Crystal  Symmetry  System  Theory  Remark  Result
V2Ti2CN  #12  -  PET-OMAD-S (machine-learned potential)  -  average volume per atom 11 Å³ per atom
Cu2InAlO4  C2/m  -0.5% biaxial strain in the (010) plane  DFT (PBEsol)  doubtful  harmonic average of the effective mass of holes over crystal directions 2.886 m0
PbSiGe2  #156  +1% (0001) biaxial strain  DFT (PBEsol)  -  cell length a 4.182 Å; c-axis lattice parameter 13.88 Å; density 6.012 g/cm³; average distance from each atom to its closest neighbor 2.507 Å; shortest Si–X distance (X in the first shell) 2.400 Å; longest Si bond length in the first coordination shell 2.681 Å
MgCd2S3  P63mc  at 6 GPa  DFT (LDA)  -  average volume per atom 22 Å³ per atom